Calculations on the (0001) surface of Hf (P6/mmm) (16.2 Å film) with revPBE (remark: doubtful: it includes the strain energy of another functional's geometry) yield a γ_surf of 1.55 J m-2. With PBEsol, we obtain for germanium diselenide (Fdd2) (remark: doubtful: it includes the strain energy of another functional's geometry) a formation energy from the elements of -0.20 eV atom⁻¹. When GeSe2 (phase not stated) is measured, the formation enthalpy is -93.2 kJ/mol (298.15 K). With PBE, we obtain for the α-NbPd3(100) surface (5.8 Å thin film) (remark: doubtful: it includes the strain energy of another functional's geometry) a γ_surf of 2.05 J m-2. With PBE, we obtain for HfZrC2 (R-3m) a density of states N(E) averaged over approximately EF ± 0.2 eV of 0.146 states/eV per atom. With HSE06@PBE, we obtain for the (110) surface of AlN (F-43m) (9.3 Å film) an electron affinity χ of 2.78 eV. When AlN (wurtzite, P63mc) is measured, the electron affinity is 1.9 eV (298 K). With vdW-DF, we obtain for the (100) surface of CoNi6 (C2/m) (5.0 Å film) a density of states N(E) averaged over approximately EF ± 0.2 eV of 1.472 states/eV per atom, a spin polarization around the Fermi energy of -77.13 % and a highest spin moment of any atom of 1.666 μB. Calculations on In2Ga2AlP5 (R3m) with SevenNet-l3i5 (machine-learned potential) yield a formation energy from the elements of -0.36 eV atom⁻¹. With PBE, we obtain for the (11-20) surface of MgCdSe2 (P3m1) (8.6 Å film) a computed Eg (direct) of 2.046 eV.